Calculated properties

crystal & space group & case & theory & remark & result \\
\hline
Ir(111) at a terrace loading of 8.8 F/nm² & - & etch step *IrF5 + *F → IrF6(g) (the Ir is an adatom, and takes F from the terrace), 1.02 nm² cell & transition-state theory on RPBE//r2SCAN+rVV10 & not checked against measurements; a lower path may exist; a structure isn't fully relaxed; its electronic state is in doubt; the path was followed in a higher electronic state & log10(k/s⁻¹) for barrier crossing at 25 °C -5.5; log10(k/s⁻¹) for barrier crossing at 250 °C 2.5; log10(k/s⁻¹) for barrier crossing at 600 °C 6.8 \\
MoC & P-6m2 & In migration by the vacancy mechanism, on Mo's site, paired with a vacancy of Mo & optB86b-vdW on r2SCAN geometries & the same calculation in r2SCAN missed its lab check & activation energy of diffusion at a fixed vacancy concentration 2.80 eV \\
conversion of adsorbed Rh(CH2CHCH2)(CO)2 and adsorbed oxygen into adsorbed Rh(CH2CHCH)(CO)2 and adsorbed OH on Rh(100) & - & - & r2SCAN+rVV10//rev-vdW-DF2 & the same calculation in rev-vdW-DF2 missed its lab check & activation barrier from reactants adsorbed at infinite separation 0.93 eV \\
amorphous multicomponent oxide with In, Ga and Zn cations in a mole ratio of 3:1:1 & - & In atom (bonded to 5 O at 2.10 to 2.26 Å), defect-free, quenched sample 7 & HSE06 on r2SCAN geometries & such values missed their lab check, which had only other elements; a learned potential made the glass & ¹¹⁵In quadrupole coupling C_Q (eQV_zz/h) -267 MHz \\
the gas-phase dissociation BMe2(CH2SiMe3) → BMe2 + CH2SiMe3 & - & - & PBE0-D3(BJ)//ωB97X-D3(BJ) & not checked against measurements & bond cleavage energy at 0 K 4.37 eV \\
α-cristobalite SiO2(101) surface with 4.9 single silanol groups per nm² & - & band of the C-C stretch of CH bonded to two C (mixed with the skeletal bend at CH bonded to two C; bend of CH bonded to two C; the 4th highest in wavenumber of 4 such; one mode per cell) at the reacting site after the step O-H* + SiPh(OMe)3 → O-SiPh(OMe)2* + MeOH, 1.6 nm² cell & DFT (PBEsol) & not checked against measurements; another conformer than in r2SCAN+rVV10; the product may have lower forms; rough, from few k-points & in-plane IR intensity per cell (x + y) 0.4 km/mol \\
GeO2 (bulk) & P42/mnm & etch reaction GeO2(s) + 4 Hacac(g) → Ge(acac)4(g) + 2 H2O(g) & rev-vdW-DF2//r2SCAN+rVV10 & only r2SCAN+rVV10 has a lab check's verdict & overall ΔE per removed atom 1.34 eV \\
amorphous In-Ga-Zn oxide (In:Ga:Zn = 5:1:6) & - & O atom (bonded to 2 In and 1 Zn; 3.15 Å from the defect) at interstitial H (charge -1; as a hydroxyl; nearest metals Zn at 2.4 Å, In at 2.4 Å, Zn at 2.4 Å, In at 2.5 Å and Zn at 2.9 Å) & r2SCAN meta-GGA & such values missed their lab check; a learned potential made the glass; the structure isn't a minimum in HSE06; it may ionize in a larger cell; metals trap two of the electrons, and in HSE06 such forms are almost never as stable as charge +1 & ¹⁷O NMR quadrupolar coupling parameter C_Q 5.79 MHz; asymmetry parameter η of the electric field gradient tensor 0.38 \\
reaction SiCl3N(C(CH3)(NCH3))(CH3)* ⟶ SiCl2N(C(CH3)(NCH3))(CH3)* + Cl* on a ScSi(010) slab terminated by Sc and Si (cell axes ordered c < a < b) & - & - & harmonic transition-state theory on r2SCAN+rVV10//rev-vdW-DF2 & the same calculation in rev-vdW-DF2 missed its lab check on barriers; no saddle, as the path falls straight to the products; a reactant or product has no intact minimum & log10(k_rev/s⁻¹) at 300 °C, per site at unit coverages -10.4 \\
the reactant complex of the gas-phase reaction Al(CH3)3 + HOSiH2OSiH2OH → Al(OSiH2OSiH2OH)(CH3)2 + CH4 & - & singlet; path: direct proton transfer from the second OH; second reactant: a molecular model of a pair of neighbouring silanols; surface modeled: silica & r2SCAN-D4//ωB97X-D3(BJ) & not checked against measurements & 298 K enthalpy referenced to the isolated reactants -80.1 kJ/mol \\
wurtzite gallium mononitride & P6_3mc & Cd–Fe defect pair (Cd_Ga–Fe_Ga), in its lowest form at each charge & DD-r2SCAN & not checked against measurements & lowest principal value of the defect elastic dipole, q = -1, Fermi energy at the valence-band maximum (expansion positive) 12.0 eV; intermediate principal double-force moment of the defect (elastic dipole, positive = expansive), charge -1, Fermi level at the top of the valence band 12.1 eV; highest principal component of the elastic dipole tensor, P_max (charge state -1, Fermi level at the valence band maximum, positive for expansion of the host) 13.6 eV \\
p(2×2) asymmetric-dimer reconstruction of clean Si(100) & - & C atom (bonded to 3 H and C; one of 4 alike) of intact adsorbed Zr(NEtMe)4, coverage 0.42 per nm² & r2SCAN ΔSCF on r2SCAN+rVV10 geometries & not checked against measurements; partly dissociated, with a bond stretched by over 18% & core-level C 1s binding-energy shift relative to C bonded to 3 H and C in gaseous Zr(NEtMe)4 0.19 eV; initial-state part of the C 1s shift (relative to C bonded to 3 H and C in gaseous Zr(NEtMe)4) 1.29 eV; final-state (screening) part of the C 1s shift (relative to C bonded to 3 H and C in gaseous Zr(NEtMe)4) -1.10 eV \\
zinc-blende CdTe & F-43m & Zr on Cd's site, net spin 0 μB at charge +2 and 1 μB at charge +1 & HISS & such values missed their lab check & vertical emission energy for radiative capture of an electron by the defect in charge state +2 0.72 eV; vertical photoionization energy for electron emission from charge state +1 1.31 eV; vertical transition energy for radiative hole capture, initial charge state +1 0.54 eV; E_opt (vertical), hole photoionization to the valence band from charge +2 1.13 eV \\
HBr* on Al-terminated D0₂₃ (tI16) ZrAl3(110) & - & - & r2SCAN+rVV10//rev-vdW-DF2 & the same calculation in rev-vdW-DF2 missed its lab check & adsorption energy E_ads (negative = bound) -0.28 eV \\
cubic Sc2O3 & Ia-3 & Al on Sc's site, charge +1, C1 symmetry & RPBE at r2SCAN's lattice & - & smallest bond length r(Al–O) at the defect centre 1.845 Å \\
fivefold site on the (100) surface of ScF3 & - & ligand transfer F* + TiCl4 → Cl* + TiFCl3, which hands Cl to a top Sc atom (originally bonded to 5 F; already with 1 Cl in place of as many F), 1.62 nm² cell & HSE06-D3(BJ)//r2SCAN+rVV10 & r2SCAN+rVV10 missed its lab check on barriers; a higher saddle may lie on the way; a lower path may exist; other bonds change too; the products lie above the transition state; the saddle covers only part of the step & intrinsic barrier from the adsorbed state 0.09 eV; relative energy of the transition state, with the separated reactants as zero -1.15 eV; maximum energy climb along the path through desorption, from any state to a later one 1.57 eV \\
glassy Ga2O3 & - & O atom (bonded to 3 Ga; 2.91 Å from the defect) at interstitial H (charge -1; as a hydroxyl; nearest metals Ga at 2.4 Å, Ga at 2.6 Å, Ga at 2.8 Å, Ga at 2.8 Å and Ga at 2.9 Å) & LAK on r2SCAN geometries & such values missed their lab check; a learned potential made the glass; metals trap two of the electrons & ¹⁷O NMR quadrupolar coupling parameter C_Q 5.79 MHz \\
bare monoclinic HfO2(001) & - & F atom (in F4Mo; bonded to Mo; F-Mo 1.80 Å) of reacted MoF6 (split into F4Mo (on Hf and O) and 2 × F (on Hf)), coverage 0.95 per nm² & PBEsol ΔSCF on r2SCAN+rVV10 geometries & its lab check passed, but had no case like this; the surface is metastable, as it has a lower form; other products may be lower; less sure, as electrons probably drifted into a level that the hole pulls down & F 1s core-level binding energy (CLBE, from the surface's pre-adsorption vacuum level, aligned to one measured peak) 691.71 eV \\
reaction Ni(iPr-dad)2(g) + 2 (CH3)3CNH2(g) → Ni(s) + 6 CH3CH(CH3)NCH2(g) & - & iPr-dad: 1,4-diisopropyl-1,4-diazabutadiene & rev-vdW-DF2 & this method missed its lab check, putting depositions too far uphill & E_elec(products) − E_elec(reactants) 4.09 eV; reaction free energy at 200 °C with each gas at 1 bar 0.89 eV; reaction free energy at 300 °C with each gas at 1 bar 0.30 eV; reaction free energy at 400 °C with each gas at 1 bar -0.28 eV \\
cobalt disilicide & Fm-3m & Cr diffusion by exchange with a vacancy, on Co's site, paired with a vacancy of Co, rich limits set by the pure elements or spontaneous vacancies, ignoring other compounds & optB86b-vdW on r2SCAN geometries & the same calculation in r2SCAN missed its lab check; an upper bound; diffusion in real samples may be far faster & Co-rich activation energy for diffusion via equilibrium vacancies 3.37 eV; Si-rich activation energy for diffusion via equilibrium vacancies 2.03 eV \\
HfZrO4 & Pc & Al on Hf's site next to F on O's site, polar orthorhombic phase, Hf and Zr in alternate (001) planes, charge -2, on the O site with 2 Hf at 2.04 to 2.13 Å and 1 Zr at 2.17 Å, atom: Hf with 6 O at 2.01 to 2.25 Å and 1 F at 2.37 Å, 2.4 Å from the defect & r2SCAN meta-GGA & - & ground-state Bader charge of Hf 2.64 e; shift in the QTAIM atomic charge of Hf from its value in the defect-free crystal -0.02 e \\
amorphous In-Ga-Zn oxide (In:Ga:Zn = 2:3:1) & - & O atom (bonded to 3 In and 1 Zn; 3.40 Å from the defect) at interstitial H (charge -1; as H on metal; nearest metals In at 1.9 Å, In at 2.0 Å, Ga at 2.7 Å, In at 3.1 Å and Zn at 3.2 Å) & r2SCAN meta-GGA & such values missed their lab check; a learned potential made the glass; usually not the lowest form at this charge; includes a lasting rearrangement of the glass; the sign means little, as η is near 1 & ¹⁷O NMR quadrupolar coupling parameter C_Q -2.00 MHz; asymmetry parameter η of the electric field gradient tensor 0.90 \\
bare wurtzite ZnO(10-10) & - & ordered monolayer of the thiol C11H25NS (R-SH → RS* + H*, R = 11-aminoundecyl, H* on a surface anion), 3.98 molecules per nm², 2 per cell & rev-vdW-DF2 & - & total number of gauche linkages in the tails 0 per cell; mean number of adsorbate–substrate bonds 1.5 per molecule; mean bonding distance between sulfur in the molecule and zinc in the surface 2.34 Å \\
transition state of the gas-phase protolysis Co(EtCp)2 + HCOOH → Co(EtCp)(HCOO) + EtCpH & - & quartet path; EtCpH: 1-ethylcyclopentadiene & ωB97X-D3(BJ) & - & bond-forming H···C distance 1.36 Å; MBO(H···C) for the bond being formed 0.47 \\
reaction Ru(Me-amd)(CO)2* → Ru(Me-amd)(CO)* + CO* on Ru(0001) & - & Me-amd: N,N'-dimethylacetamidinate & harmonic transition-state theory on rev-vdW-DF2 & this method missed its lab check on barriers; a ligand is bound by another atom than usual & log10 of the forward rate constant in s⁻¹ at 200 °C 7.8; log10 of the forward rate constant in s⁻¹ at 300 °C 8.8; log10 of the forward rate constant in s⁻¹ at 400 °C 9.5 \\
SiO2/Si(001) & - & Si atom (bonded to 1 O at 1.69 Å and 3 Si at 2.35 to 2.36 Å; 1.8 Å from the defect's centre; 0.7 Å into the Si from the interface) at a regular Si-Si bond with added H (charge -1; 0.3 Å into the amorphous SiO2 from the interface) in a stack & PBEsol ΔSCF on HSE06 geometries & atoms' shifts narrowly missed their lab check; one small model of the interface; the passivant doesn't stay bonded at the defect; the frozen core made Si's shifts 12% too large in test molecules & EB(Si 2p, with defect) − EB(Si 2p, same atom without defect) -0.36 eV; initial-state contribution to the Si 2p core-level shift relative to the same atom without the defect -0.36 eV; screening part of the defect-induced Si 2p core-level shift (same atom, with vs. without the defect) 0.00 eV \\
the reaction Ni(PF3)* → Ni* + PF3* on Ni/Si-terminated NiSi(010) (axes b < a < c) & - & - & harmonic transition-state theory on rev-vdW-DF2 & this method missed its lab check on barriers; the surface itself rearranges; no saddle, as the path falls straight to the products & log10 of the forward rate constant in s⁻¹ at 200 °C 7.4; log10 of the forward rate constant in s⁻¹ at 300 °C 8.3; log10 of the forward rate constant in s⁻¹ at 400 °C 8.9; log10(k_rev/s⁻¹) at 300 °C, per site at unit coverages 12.2 \\
amorphous multicomponent oxide with In, Ga and Zn cations in a mole ratio of 4:1:1 & - & O atom (neighbours In at 2.14 Å (which has 5 O), In at 2.20 Å (6 O), In at 2.26 Å (6 O), In at 2.27 Å (5 O); 3.6 Å from the defect) at an O vacancy (charge +2; the missing O was bonded to 3 In; nearest metals In at 2.3 Å, In at 2.4 Å, In at 2.8 Å, In at 3.6 Å and In at 3.6 Å), 1 eV broadening, energy scale calibrated to ZnO's measured peak & LAK with a full core hole on r2SCAN geometries & such values missed their lab check; a learned potential made the glass; includes a lasting rearrangement of the glass & O K-edge absorption onset at a cross section of 0.25 Mb 531.23 eV; centroid energy of the O K-edge absorption spectrum between 528 and 548 eV 537.87 eV; O K-edge XAS peak position (1st of 2 peaks) 532.9 eV; energy of the 2nd of 2 peaks in the O K-edge XANES 537.9 eV \\
a-In-Ga-O (cation ratio In:Ga = 1:2) & - & Ga atom (neighbours O at 1.89, 1.89, 1.91, 2.00 and 2.07 Å; nearest metal Ga at 3.08 Å; 2.56 Å from the defect) at interstitial H (charge +1; as a hydroxyl; nearest metals Ga at 2.3 Å, Ga at 2.5 Å, Ga at 2.6 Å, In at 2.8 Å and In at 2.9 Å) & r2SCAN ΔSCF & not checked against measurements; a learned potential made the glass; without the cell's charged background, about 0.2 eV higher per unit of positive charge & Ga 2p core-level shift (CLS) from the mean Ga binding energy in the pristine film 0.17 eV \\
exchange reaction PtCl2(CO)2(g) + Al(C2H5)3(g) → Pt(C2H5)Cl(CO)2(g) + Al(C2H5)2Cl(g) & - & - & transition-state theory with Eckart tunneling on PBE0-D3(BJ)//ωB97X-D3(BJ) & not checked against measurements; overstated, as the saddle lies below the reactants & log₁₀ of the second-order rate constant (cm³ molecule⁻¹ s⁻¹) in the infinite-pressure limit at 100 °C -15.2; log₁₀ of the second-order rate constant (cm³ molecule⁻¹ s⁻¹) in the infinite-pressure limit at 200 °C -15.5; log₁₀ of the second-order rate constant (cm³ molecule⁻¹ s⁻¹) in the infinite-pressure limit at 300 °C -15.6; log₁₀ of the second-order rate constant (cm³ molecule⁻¹ s⁻¹) in the infinite-pressure limit at 400 °C -15.6 \\
underdense amorphous InGaZnO4 of density 4.75 g/cm³ & - & O atom (of a hydroxyl; neighbours Ga at 1.91 Å (which has 4 O), Zn at 1.93 Å (3 O); H at 0.994 Å; 0.99 Å from the defect) at two interstitial H from a split H2 (charge 0; as one H on metal and a hydroxyl; the metals nearest to either H are Zn at 1.6 Å, Ga at 2.5 Å, Zn at 2.5 Å, Ga at 3.2 Å and In at 3.7 Å) & HSE06 on r2SCAN geometries & such values missed their lab check; a learned potential made the glass & ¹⁷O NMR quadrupolar coupling parameter C_Q 6.08 MHz; asymmetry parameter η of the electric field gradient tensor 0.71 \\
otherwise clean Ge(111)-2×2 with adatoms & - & reaction H* + H* → H2(g) (recombinative desorption) at an adatom and the nearest rest atom (Ge-H and Sn-H), 1.66 nm² cell & RPBE//r2SCAN+rVV10 & r2SCAN+rVV10 missed its lab check on barriers & energy barrier 1.01 eV; reverse reaction barrier relative to the adsorbed product state 1.27 eV \\